tetragonal RhY₂Si₂ (space group P4/mbm, #127), (100) surface, 13.0 Å film by PET-MAD-S 1.6 (machine-learned potential) -> surface energy γ 1.64 J m⁻²
orthorhombic Nb₃Sc₆Li₂NaN₁₂ (space group Fmm2, #42) by sX-LDA -> theoretical energy band gap 1.46 eV